Simulation summary

When the reaction O-SiH2(NEt2)* + O3 → O-SiH2(NEtCHMe-OOOH)* (oxidant's insertion; following O-H* + SiH2(NEt2)2 → O-SiH2(NEt2)* + HNEt2; the grafted Si is bonded to one O of the surface) on alpha-cristobalite SiO$_{2}$ (101) surface, single silanol coverage 4.9 /nm² (1.63 nm² cell) is calculated with rev-vdW-DF2//r2SCAN+rVV10 (remark: not checked against measurements; an electron probably moves on adsorption; the surface has already gained unpaired spins), the adsorption energy of the reactant before it reacts (negative values mean binding) is -0.42 eV.
When the etch step (*Ge)2(*GeH)Si(OH) + H2O(g) → (*Ge)(*GeH)Si(OH)2 + *GeH (H2O breaking the Si-Ge back bond) on Si$_{0.5}$Ge$_{0.5}$(100) with Si–OH and Ge–H on every dimer, alternating between the two sides of the row (at the Si that starts bonded to O at 1.66, Ge at 2.38, Ge at 2.39 and Ge at 2.46 Å, whose 2.39 Å bond breaks, 1.22 nm² cell) is calculated with RPBE//r2SCAN+rVV10 (remark: not checked against measurements; one random arrangement of the alloy), the ΔE$_{ads}$ prior to reaction (< 0 when bound) is -0.20 eV, the reaction energy ΔE$_{r}$ (product relative to isolated reactants) is 0.10 eV and the net energy change from non-interacting reactants to product at the preferred site among those tested is 0.05 eV.